Calculations on the reaction BH3* + Cl* → BH2* + HCl* on Rh(111) precovered with 4.0 Cl per nm² (1.01 nm² cell) with harmonic transition-state theory on rev-vdW-DF2 (remark: this method missed its lab check on clean surfaces' barriers; only an estimate, as no saddle converged) yield a common logarithm of the rate constant of the forward reaction in s⁻¹ per site, at 200 °C and unit coverages of 2.9, a common logarithm of the rate constant of the forward reaction in s⁻¹ per site, at 300 °C and unit coverages of 4.8 and a common logarithm of the rate constant of the forward reaction in s⁻¹ per site, at 400 °C and unit coverages of 6.1.
Calculations on the reaction Mo(NH2)(HI)I* → Mo(NH2)I* + HI* on Mo/N-terminated β-Mo2N(001) with harmonic transition-state theory on optB88-vdW//rev-vdW-DF2 (remark: the same calculation in rev-vdW-DF2 missed its lab check on barriers) yield a log₁₀ of the forward rate constant kf (s⁻¹) at 200 °C of 8.9, a log₁₀ of the forward rate constant kf (s⁻¹) at 300 °C of 9.6 and a log₁₀ of the forward rate constant kf (s⁻¹) at 400 °C of 10.1.
With harmonic transition-state theory on optB88-vdW//rev-vdW-DF2, we obtain for the reaction SiHN(CH3)2* → SiN(CH3)2* + H* on Ni-terminated δ-Ni2Si(100) (axes b < a < c) (remark: the same calculation in rev-vdW-DF2 missed its lab check on barriers) a log₁₀ of the forward rate constant kf (s⁻¹) at 200 °C of 10.6, a log₁₀ of the forward rate constant kf (s⁻¹) at 300 °C of 11.1, a log₁₀ of the forward rate constant kf (s⁻¹) at 400 °C of 11.5 and a log₁₀(k_−1/s⁻¹), reverse step, per site with θ = 1 for each reacting adsorbate, T = 300 °C of 12.7.
With harmonic transition-state theory on RPBE//rev-vdW-DF2, we obtain for the surface reaction Ru(CH₂CHCHCH₂)(ads) + O(ads) → Ru(CH₂CHCHCH)(ads) + OH(ads) on Ru(101̄5) a common logarithm of the rate constant of the forward reaction in s⁻¹ per site, at 200 °C and unit coverages of -4.7, a common logarithm of the rate constant of the forward reaction in s⁻¹ per site, at 300 °C and unit coverages of -1.5, a common logarithm of the rate constant of the forward reaction in s⁻¹ per site, at 400 °C and unit coverages of 0.7 and a log₁₀(k_−1/s⁻¹), reverse step, per site with θ = 1 for each reacting adsorbate, T = 300 °C of -0.6.
With harmonic transition-state theory on optB88-vdW//rev-vdW-DF2, we obtain for the elementary step SiH₃OH* + * → SiH₃* + OH* on W(110) (remark: the same calculation in rev-vdW-DF2 missed its lab check on barriers; it probably has a faster way to split) a log₁₀ of the forward rate constant kf (s⁻¹) at 200 °C of 7.1, a log₁₀ of the forward rate constant kf (s⁻¹) at 300 °C of 8.0, a log₁₀ of the forward rate constant kf (s⁻¹) at 400 °C of 8.7, a log₁₀(k_−1/s⁻¹), reverse step, per site with θ = 1 for each reacting adsorbate, T = 300 °C of 6.8 and a base-10 logarithm of the reactive sticking coefficient at 300 °C of 0.0.
Calculations on SiBrI_ad → SiI_ad + Br_ad on TiSi₂(021) (C49 phase, Si termination, axes b > c > a) with harmonic transition-state theory on rev-vdW-DF2 (remark: this method missed its lab check on barriers; the surface itself rearranges) yield a log₁₀ of the forward rate constant kf (s⁻¹) at 200 °C of 9.9, a log₁₀ of the forward rate constant kf (s⁻¹) at 300 °C of 10.3, a log₁₀ of the forward rate constant kf (s⁻¹) at 400 °C of 10.6 and a log₁₀(k_−1/s⁻¹), reverse step, per site with θ = 1 for each reacting adsorbate, T = 300 °C of 3.6.
Calculations on the reaction CH2NH2* → CH2* + NH2* on Si-terminated tetragonal MoSi2(112) with harmonic transition-state theory on optB88-vdW//rev-vdW-DF2 (remark: the same calculation in rev-vdW-DF2 missed its lab check on barriers) yield a log₁₀ of the forward rate constant kf (s⁻¹) at 200 °C of 3.2, a log₁₀ of the forward rate constant kf (s⁻¹) at 300 °C of 4.9, a log₁₀ of the forward rate constant kf (s⁻¹) at 400 °C of 6.1 and a log₁₀(k_−1/s⁻¹), reverse step, per site with θ = 1 for each reacting adsorbate, T = 300 °C of -3.9.
With harmonic transition-state theory on r2SCAN+rVV10//rev-vdW-DF2, we obtain for surface decomposition of SiBr₃* to SiBr₂* + Br* on the Si termination of Mo₃Si(110) (remark: the same calculation in rev-vdW-DF2 missed its lab check on barriers) a log₁₀ of the forward rate constant kf (s⁻¹) at 200 °C of 10.3, a log₁₀ of the forward rate constant kf (s⁻¹) at 300 °C of 10.8, a log₁₀ of the forward rate constant kf (s⁻¹) at 400 °C of 11.1 and a log₁₀(k_−1/s⁻¹), reverse step, per site with θ = 1 for each reacting adsorbate, T = 300 °C of 10.5.
Calculations on the reaction AlCl3* → AlCl2* + Cl* on Al/Ni-terminated NiAl(110) precovered with 12.8 Al per nm² (0.94 nm² cell) with harmonic transition-state theory on RPBE//rev-vdW-DF2 (remark: the barrier may be too high, as the path starts above the reactants' lowest state; the surface itself rearranges; may be too fast, as any rise to the separated fragments isn't counted) yield a log₁₀ of the forward rate constant kf (s⁻¹) at 200 °C of 7.0, a log₁₀ of the forward rate constant kf (s⁻¹) at 300 °C of 8.1, a log₁₀ of the forward rate constant kf (s⁻¹) at 400 °C of 8.8 and a base-10 logarithm of the reactive sticking coefficient at 300 °C of -0.6.
Calculations on the reaction Al(C2H5)2I* → Al(C2H5)I* + C2H5* on Al/Sc-terminated Al3Sc(111) with harmonic transition-state theory on optB88-vdW//rev-vdW-DF2 (remark: the same calculation in rev-vdW-DF2 missed its lab check on barriers; an adsorbate has partly split) yield a log₁₀ of the forward rate constant kf (s⁻¹) at 200 °C of 4.9, a log₁₀ of the forward rate constant kf (s⁻¹) at 300 °C of 6.1 and a log₁₀ of the forward rate constant kf (s⁻¹) at 400 °C of 7.0.
Calculations on the surface reaction MoOBr₂_ads → MoOBr_ads + Br_ads on single-crystal Mo(110) with harmonic transition-state theory on RPBE//rev-vdW-DF2 yield a log₁₀ of the forward rate constant kf (s⁻¹) at 200 °C of 11.3, a log₁₀ of the forward rate constant kf (s⁻¹) at 300 °C of 11.4, a log₁₀ of the forward rate constant kf (s⁻¹) at 400 °C of 11.5 and a log₁₀(k_−1/s⁻¹), reverse step, per site with θ = 1 for each reacting adsorbate, T = 300 °C of 4.3.
Calculations on the reaction IrH(PF3)* → IrH* + PF3* on Si-terminated IrSi(011) (axes b < a < c) with harmonic transition-state theory on rev-vdW-DF2 (remark: this method missed its lab check on barriers; a much lower path may exist; only an estimate, as no saddle converged) yield a log₁₀ of the forward rate constant kf (s⁻¹) at 200 °C of -8.0, a log₁₀ of the forward rate constant kf (s⁻¹) at 300 °C of -4.4, a log₁₀ of the forward rate constant kf (s⁻¹) at 400 °C of -1.8 and a log₁₀(k_−1/s⁻¹), reverse step, per site with θ = 1 for each reacting adsorbate, T = 300 °C of 4.5.
Calculations on CH₂CHC* → CH₂* + CHC* on Si-terminated PtSi(011) (lattice parameters b < a < c) with harmonic transition-state theory on optB88-vdW//rev-vdW-DF2 (remark: the same calculation in rev-vdW-DF2 missed its lab check on barriers) yield a log₁₀ of the forward rate constant kf (s⁻¹) at 200 °C of 0.0, a log₁₀ of the forward rate constant kf (s⁻¹) at 300 °C of 2.6, a log₁₀ of the forward rate constant kf (s⁻¹) at 400 °C of 4.4 and a log₁₀(k_−1/s⁻¹), reverse step, per site with θ = 1 for each reacting adsorbate, T = 300 °C of 6.1.
With harmonic transition-state theory on optB88-vdW//rev-vdW-DF2, we obtain for the transfer of one H atom from adsorbed cyclo[CH₂CHCHCHCHCH] to the Cu(111) surface to leave adsorbed C₆H₆ (remark: the same calculation in rev-vdW-DF2 missed its lab check on barriers) a log₁₀ of the forward rate constant kf (s⁻¹) at 200 °C of 9.8, a log₁₀ of the forward rate constant kf (s⁻¹) at 300 °C of 10.6, a log₁₀ of the forward rate constant kf (s⁻¹) at 400 °C of 11.2 and a log₁₀(k_−1/s⁻¹), reverse step, per site with θ = 1 for each reacting adsorbate, T = 300 °C of 3.1.
With harmonic transition-state theory on RPBE//rev-vdW-DF2, we obtain for the reaction Si(CH3)2(N(C(CH3)(NCH3))(CH3))* → Me-amd* + Si(CH3)2* on Ni(111) (Me-amd: N,N'-dimethylacetamidinate) a log₁₀ of the forward rate constant kf (s⁻¹) at 200 °C of 10.8, a log₁₀ of the forward rate constant kf (s⁻¹) at 300 °C of 11.2, a log₁₀ of the forward rate constant kf (s⁻¹) at 400 °C of 11.5 and a log₁₀(k_−1/s⁻¹), reverse step, per site with θ = 1 for each reacting adsorbate, T = 300 °C of 7.3.
With harmonic transition-state theory on optB88-vdW//rev-vdW-DF2, we obtain for the dissociation of adsorbed CH₃CH(CH₃)NCHCNCH(CH₃)CH₃ into adsorbed CH₃CH(CH₃)NCHC and CH₃CH(CH₃)N on the Si-terminated CoSi₂(111) surface (remark: the same calculation in rev-vdW-DF2 missed its lab check on barriers) a log₁₀ of the forward rate constant kf (s⁻¹) at 200 °C of 1.5, a log₁₀ of the forward rate constant kf (s⁻¹) at 300 °C of 3.5, a log₁₀ of the forward rate constant kf (s⁻¹) at 400 °C of 4.9 and a log₁₀(k_−1/s⁻¹), reverse step, per site with θ = 1 for each reacting adsorbate, T = 300 °C of 6.6.
Calculations on surface decomposition of SiH₂F* to SiH₂* + F* on the Si termination of NbSi₂(101̄2) with harmonic transition-state theory on rev-vdW-DF2 (remark: this method missed its lab check on barriers; the surface itself rearranges) yield a log₁₀ of the forward rate constant kf (s⁻¹) at 200 °C of 9.5, a log₁₀ of the forward rate constant kf (s⁻¹) at 300 °C of 10.0, a log₁₀ of the forward rate constant kf (s⁻¹) at 400 °C of 10.3 and a log₁₀(k_−1/s⁻¹), reverse step, per site with θ = 1 for each reacting adsorbate, T = 300 °C of 8.7.
With harmonic transition-state theory on optB88-vdW//rev-vdW-DF2, we obtain for the reaction Ta(CH₃NCH₂)* → Ta* + CH₃NCH₂* on Al-terminated Al₃Ta(110) (remark: the same calculation in rev-vdW-DF2 missed its lab check on barriers) a log₁₀ of the forward rate constant kf (s⁻¹) at 200 °C of -2.7, a log₁₀ of the forward rate constant kf (s⁻¹) at 300 °C of 0.2, a log₁₀ of the forward rate constant kf (s⁻¹) at 400 °C of 2.3 and a log₁₀(k_−1/s⁻¹), reverse step, per site with θ = 1 for each reacting adsorbate, T = 300 °C of 9.7.
With harmonic transition-state theory on RPBE//rev-vdW-DF2, we obtain for the reaction Ni(tmeda)Cl2* → NiCl2* + tmeda* on Ni/Si-terminated NiSi(111) (tmeda: tetramethylethylenediamine) (remark: may be bound too weakly, as this method favours another spin; the path may rise further; it probably has a faster way to split; only an estimate, as no saddle converged) a log₁₀ of the forward rate constant kf (s⁻¹) at 200 °C of 8.0, a log₁₀ of the forward rate constant kf (s⁻¹) at 300 °C of 8.7, a log₁₀ of the forward rate constant kf (s⁻¹) at 400 °C of 9.2, a log₁₀(k_−1/s⁻¹), reverse step, per site with θ = 1 for each reacting adsorbate, T = 300 °C of -0.3 and a base-10 logarithm of the reactive sticking coefficient at 300 °C of -4.5.
With harmonic transition-state theory on RPBE//rev-vdW-DF2, we obtain for *CH₂NH₂ → *CH₂NH + *H on theta-CuAl₂(001) (Al-terminated) a log₁₀ of the forward rate constant kf (s⁻¹) at 200 °C of 3.8, a log₁₀ of the forward rate constant kf (s⁻¹) at 300 °C of 5.4, a log₁₀ of the forward rate constant kf (s⁻¹) at 400 °C of 6.5 and a log₁₀(k_−1/s⁻¹), reverse step, per site with θ = 1 for each reacting adsorbate, T = 300 °C of 0.8.
Calculations on the reaction Ir(C2H4)(acac)* → Ir(C2H4)* + acac* on Ir(211) (acac: acetylacetonate) with harmonic transition-state theory on optB88-vdW//rev-vdW-DF2 (remark: the same calculation in rev-vdW-DF2 missed its lab check on barriers) yield a log₁₀ of the forward rate constant kf (s⁻¹) at 200 °C of 8.1, a log₁₀ of the forward rate constant kf (s⁻¹) at 300 °C of 8.8, a log₁₀ of the forward rate constant kf (s⁻¹) at 400 °C of 9.4 and a log₁₀(k_−1/s⁻¹), reverse step, per site with θ = 1 for each reacting adsorbate, T = 300 °C of 4.2.
Calculations on surface decomposition of AlHCl₂* to AlCl₂* + H* on the Al termination of RuAl(100) with harmonic transition-state theory on RPBE//rev-vdW-DF2 yield a log₁₀ of the forward rate constant kf (s⁻¹) at 200 °C of 3.1, a log₁₀ of the forward rate constant kf (s⁻¹) at 300 °C of 5.0, a log₁₀ of the forward rate constant kf (s⁻¹) at 400 °C of 6.3, a log₁₀(k_−1/s⁻¹), reverse step, per site with θ = 1 for each reacting adsorbate, T = 300 °C of 10.8 and a base-10 logarithm of the reactive sticking coefficient at 300 °C of 0.0.
With harmonic transition-state theory on optB88-vdW//rev-vdW-DF2, we obtain for the reaction Ta(N(CH3)2)4(NH2)* + H* → Ta(N(CH3)2)3(NH2)* + HN(CH3)2* on N-terminated ε-TaN(10-11) (remark: the same calculation in rev-vdW-DF2 missed its lab check on barriers; a much lower path may exist) a common logarithm of the rate constant of the forward reaction in s⁻¹ per site, at 200 °C and unit coverages of -17.6, a common logarithm of the rate constant of the forward reaction in s⁻¹ per site, at 300 °C and unit coverages of -12.2, a common logarithm of the rate constant of the forward reaction in s⁻¹ per site, at 400 °C and unit coverages of -8.4 and a log₁₀(k_−1/s⁻¹), reverse step, per site with θ = 1 for each reacting adsorbate, T = 300 °C of -23.3.
Calculations on the surface reaction CH₂CH_ads → C₂H₂_ads + H_ads on single-crystal Co(0001) with harmonic transition-state theory on rev-vdW-DF2 (remark: this method missed its lab check on barriers) yield a log₁₀ of the forward rate constant kf (s⁻¹) at 200 °C of 11.5, a log₁₀ of the forward rate constant kf (s⁻¹) at 300 °C of 11.7, a log₁₀ of the forward rate constant kf (s⁻¹) at 400 °C of 11.8 and a log₁₀(k_−1/s⁻¹), reverse step, per site with θ = 1 for each reacting adsorbate, T = 300 °C of 4.4.
Calculations on the surface reaction CH₃CCHC(CH₃)O_ads → CH₃CCHC(CH₂)O_ads + H_ads on CoSi(100), Co/Si termination with harmonic transition-state theory on rev-vdW-DF2 (remark: this method missed its lab check on barriers) yield a log₁₀ of the forward rate constant kf (s⁻¹) at 200 °C of 8.4, a log₁₀ of the forward rate constant kf (s⁻¹) at 300 °C of 9.3, a log₁₀ of the forward rate constant kf (s⁻¹) at 400 °C of 9.8 and a log₁₀(k_−1/s⁻¹), reverse step, per site with θ = 1 for each reacting adsorbate, T = 300 °C of 10.2.
With harmonic transition-state theory on optB88-vdW//rev-vdW-DF2, we obtain for SiH₂SiH₂* → 2 SiH₂* on Si-terminated Mo₅Si₃(110) (remark: the same calculation in rev-vdW-DF2 missed its lab check on barriers; the saddle has no imaginary mode on a rigid slab) a log₁₀ of the forward rate constant kf (s⁻¹) at 200 °C of 8.9, a log₁₀ of the forward rate constant kf (s⁻¹) at 300 °C of 9.5, a log₁₀ of the forward rate constant kf (s⁻¹) at 400 °C of 9.9 and a log₁₀(k_−1/s⁻¹), reverse step, per site with θ = 1 for each reacting adsorbate, T = 300 °C of 7.6.
With harmonic transition-state theory on RPBE//rev-vdW-DF2, we obtain for the reaction dmbd* → CH3C(CH)C(CH2)CH3* + H* on Ru/Si-terminated CsCl-type RuSi(110) (dmbd: 2,3-dimethylbutadiene) a log₁₀ of the forward rate constant kf (s⁻¹) at 200 °C of 0.0, a log₁₀ of the forward rate constant kf (s⁻¹) at 300 °C of 2.3, a log₁₀ of the forward rate constant kf (s⁻¹) at 400 °C of 3.9, a log₁₀(k_−1/s⁻¹), reverse step, per site with θ = 1 for each reacting adsorbate, T = 300 °C of 5.1 and a base-10 logarithm of the reactive sticking coefficient at 300 °C of -18.0.
With harmonic transition-state theory on r2SCAN+rVV10//rev-vdW-DF2, we obtain for the reaction Ti(N(CH3)2)2(NH2)Cl* → Ti(N(CH3)2)2(HCl)(NH)* on N/Ti-terminated TiN(100) (remark: the same calculation in rev-vdW-DF2 missed its lab check on barriers) a log₁₀ of the forward rate constant kf (s⁻¹) at 200 °C of -12.1, a log₁₀ of the forward rate constant kf (s⁻¹) at 300 °C of -7.3, a log₁₀ of the forward rate constant kf (s⁻¹) at 400 °C of -3.8 and a decadic logarithm of the backward rate coefficient in s⁻¹ at 300 °C of 12.9.
Calculations on the reaction Ti(C2H5)Cl3* + H* → TiCl3* + C2H6* on Al-terminated γ-TiAl(110) with harmonic transition-state theory on r2SCAN+rVV10//rev-vdW-DF2 (remark: the same calculation in rev-vdW-DF2 missed its lab check on barriers; a much lower path may exist; the slab's lower magnetic state isn't used) yield a common logarithm of the rate constant of the forward reaction in s⁻¹ per site, at 200 °C and unit coverages of -1.2, a common logarithm of the rate constant of the forward reaction in s⁻¹ per site, at 300 °C and unit coverages of 1.4 and a common logarithm of the rate constant of the forward reaction in s⁻¹ per site, at 400 °C and unit coverages of 3.3.